Formula & System & Theory & Remark & Result \\
\hline
reaction 12 Al(CH3)2Cl(g) + ScBr3(g) → Al3Sc(s) + 6 Al(CH3)Cl2(g) + 3 AlBr(g) + 18 CH3(g) & - & ωB97M-V with measured sublimation enthalpies and rev-vdW-DF2's formation energy of the solid & this method missed its lab check & heat of reaction at 298 K (ΔH) 36.08 eV \\
GaN (gallium nitride) & Si_N defect & DFT-HSE06 & a further charge may be stable; not checked against measurements & q_max (stable charge states) 5 e; lowest value of q among the stable charge states -1 e \\
InGaZnO4 (amorphous, quench rate = 270 K/ps) & Zn atom (neighbours O at 1.92, 1.94 and 2.03 Å; H at 1.59 Å; nearest metal Zn at 2.82 Å; 1.59 Å from the defect) at interstitial H (charge -1; as H on metal; nearest metals Zn at 1.6 Å, In at 1.8 Å, Zn at 3.0 Å, Ga at 3.2 Å and In at 3.3 Å) & LAK ΔSCF on r²SCAN geometries & not checked against measurements; a learned potential made the glass; usually not the lowest form at this charge; includes a lasting rearrangement of the glass; without the cell's charged background, about 0.2 eV higher per unit of positive charge & Zn 2p XPS binding energy shift vs. the mean over Zn atoms in the defect-free film -0.77 eV \\
the reaction RuO(OH)* → RuO* + OH* on Ru(10-15) & - & harmonic transition-state theory on optB88-vdW//rev-vdW-DF2 & the same calculation in rev-vdW-DF2 missed its lab check on barriers; the barrier may be too low, as DFT didn't follow the whole path & log10(k_1/s⁻¹), forward step, T = 200 °C 9.8; log10(k_1/s⁻¹), forward step, T = 300 °C 10.3; log10(k_1/s⁻¹), forward step, T = 400 °C 10.7; log10 of the reverse rate constant in s⁻¹ at 300 °C, per site at unit coverages 6.1 \\
single gas-phase pair of neutral Mo and In atoms & minimum-energy electronic state among those found & scalar-relativistic r²SCAN & - & relative energy E_rel of the second-lowest vs. the lowest electronic configuration found at 2.6 Å 0.03 eV \\
dipolar dissociation (DD) channel e⁻ + Ir(OAc)3 → [OAc]⁻ + [Ir(OAc)2]⁺ + e⁻ (gas phase) & - & PBE0-D3(BJ)//ωB97X-D3(BJ) & not checked against measurements & thermodynamic threshold energy at 0 K 8.09 eV \\
Si46N32C26H28 model of a-SiCN:H at 21 at% H & reaction Si-H + H2O → Si-OH + H2 of one molecule with one Si-H bond, one representative scissile bond of 1.46 Å, first coordination shells: 1 H and 3 N around the attacked Si, 1 Si around the leaving H & r²SCAN on r²SCAN+rVV10 geometries & not checked against measurements; the glass is a bond-switching model; other bonds change too; this glass's gap and easiest reactions may be those of defects & energy of the molecular precursor state relative to the gas-phase molecule plus the empty glass -0.18 eV \\
aqueous cleavage of the Ge-Ge bond of Ge(GeH3)(OH)2-GeH3 (a cluster model of germanium) by HF with HCl & with 3 extra waters treated explicitly, 1 mol L⁻¹ preassembled etchant, via an associative path other than the lowest path identified & PBE0-D3(BJ)/SMD//B3LYP-D4 & this method missed its lab check; ωB97M-V's barriers for Ge and SiGe are far above those from measured etch rates & Δ‡G at 25 °C (greatest increase from the reactants or any preceding local minimum) 140.9 kJ mol⁻¹ \\